DFT results

We ran HSE on SnLu2Se (R-3m) and found that its elastic constant C13 is 42.71 GPa, its elastic constant C33 is 104.1 GPa, its elastic constant C44 is 52.36 GPa, its Poisson's ratio (Hill average) is 0.261, its longitudinal speed of sound in a polycrystal is 3.422 km/s and its transverse speed of sound in a polycrystal is 1.945 km/s.

When ZnCu2Ni2 (R-3m) is calculated with GGA-PBEsol, the elastic constant C13 is 104.5 GPa, the elastic constant C33 is 304.4 GPa, the elastic constant C44 is 53.61 GPa, the largest spin moment on one atom is 0.395 μB, the Poisson's ratio (Hill average) is 0.334 and the longitudinal speed of sound in a polycrystal is 5.331 km/s.

We ran GGA-PBEsol on RbZnCoH6 (P312) and found that its elastic constant C13 is 16.54 GPa, its elastic constant C33 is 59.32 GPa, its elastic constant C44 is 9.13 GPa, its Poisson's ratio (Hill average) is 0.310, its longitudinal speed of sound in a polycrystal is 4.215 km/s and its transverse speed of sound in a polycrystal is 2.212 km/s.

When PdIr (I41/amd) (on the lattice of IrNi) is calculated with HSE, the elastic constant C13 is 458.3 GPa, the elastic constant C33 is 827.5 GPa, the elastic constant C44 is 255.0 GPa, the Poisson's ratio (Hill average) is 0.334, the longitudinal speed of sound in a polycrystal is 6.653 km/s and the transverse speed of sound in a polycrystal is 3.318 km/s.

We ran GGA-PBEsol on RaSb2O6 (P-31m) and found that its elastic constant C13 is 50.10 GPa, its elastic constant C33 is 105.3 GPa, its elastic constant C44 is 33.96 GPa, its Poisson's ratio (Hill average) is 0.309, its longitudinal speed of sound in a polycrystal is 4.778 km/s and its transverse speed of sound in a polycrystal is 2.513 km/s.

We ran GGA-PBEsol on CdBeGeO4 (I-4) and found that its elastic constant C13 is 79.09 GPa, its elastic constant C33 is 102.0 GPa, its elastic constant C44 is 54.12 GPa, its Poisson's ratio (Hill average) is 0.307, its longitudinal speed of sound in a polycrystal is 5.660 km/s and its transverse speed of sound in a polycrystal is 2.987 km/s.

We ran SG4 on Ac2NOCl (P3m1) and found that its elastic constant C13 is 36.23 GPa, its elastic constant C33 is 72.39 GPa, its elastic constant C44 is 30.22 GPa, its Poisson's ratio (Hill average) is 0.306, its longitudinal speed of sound in a polycrystal is 3.646 km/s and its transverse speed of sound in a polycrystal is 1.928 km/s.

We ran GGA-PBEsol on Ga3ScC3 (P63/mmc) and found that its elastic constant C13 is 64.72 GPa, its elastic constant C33 is 269.4 GPa, its elastic constant C44 is 114.5 GPa, its Poisson's ratio (Hill average) is 0.193, its longitudinal speed of sound in a polycrystal is 7.604 km/s and its transverse speed of sound in a polycrystal is 4.690 km/s.

We ran r²SCAN on Ta2HfBaO8 (P-3m1) and found that its elastic constant C13 is 32.08 GPa, its elastic constant C33 is 89.19 GPa, its elastic constant C44 is 21.56 GPa, its Poisson's ratio (Hill average) is 0.329, its longitudinal speed of sound in a polycrystal is 4.008 km/s and its transverse speed of sound in a polycrystal is 2.025 km/s.

When AlCo4Hf3 (R-3m) is calculated with GGA-PBEsol, the elastic constant C13 is 118.2 GPa, the elastic constant C33 is 278.5 GPa, the elastic constant C44 is 74.37 GPa, the largest spin moment on one atom is 0.869 μB, the Poisson's ratio (Hill average) is 0.302 and the longitudinal speed of sound in a polycrystal is 4.890 km/s.

We ran r²SCAN on Ag2PtSc (P4/mmm) and found that its elastic constant C13 is 99.50 GPa, its elastic constant C33 is 138.1 GPa, its elastic constant C44 is 24.74 GPa, its Poisson's ratio (Hill average) is 0.401, its longitudinal speed of sound in a polycrystal is 3.820 km/s and its transverse speed of sound in a polycrystal is 1.551 km/s.

When Al2TeSe (P63mc) is calculated with rev-vdW-DF2, the elastic constant C13 is 9.07 GPa, the elastic constant C33 is 33.05 GPa, the elastic constant C44 is 7.86 GPa and the Poisson's ratio (Hill average) is 0.252.

We ran rVV10 on VMo2WSe8 (P3m1) and found that its elastic constant C13 is 14.02 GPa, its elastic constant C33 is 53.14 GPa, its elastic constant C44 is 12.48 GPa, its largest spin moment on one atom is 0.925 μB and its Poisson's ratio (Hill average) is 0.249.

We ran GGA-PBEsol on MgSr4O5 (I4/m) and found that its elastic constant C13 is 50.81 GPa, its elastic constant C33 is 184.0 GPa, its elastic constant C44 is 56.73 GPa, its Poisson's ratio (Hill average) is 0.240, its longitudinal speed of sound in a polycrystal is 6.072 km/s and its transverse speed of sound in a polycrystal is 3.550 km/s.

We ran GGA-PBEsol on YbRbS2 (P63/mmc) and found that its elastic constant C13 is 26.58 GPa, its elastic constant C33 is 90.80 GPa, its elastic constant C44 is 28.63 GPa, its Poisson's ratio (Hill average) is 0.243, its longitudinal speed of sound in a polycrystal is 4.116 km/s and its transverse speed of sound in a polycrystal is 2.397 km/s.

When Ni3Pd2PtMn4 (P4mm) is calculated with GGA-PBEsol, the elastic constant C13 is 166.8 GPa, the elastic constant C33 is 184.0 GPa, the elastic constant C44 is 106.1 GPa, the largest spin moment on one atom is 3.669 μB, the Poisson's ratio (Hill average) is 0.367 and the longitudinal speed of sound in a polycrystal is 4.855 km/s.